Simulation summary

Formula, Symmetry, Theory, Remark, Energy of mixing from LiNbO3 and LiTaO3 in the R-3 structure [meV/atom]
rhombohedral Li2TaNbO6, No. 146, DFT (PBEsol), doubtful: it includes the strain energy of another functional's geometry, 1.366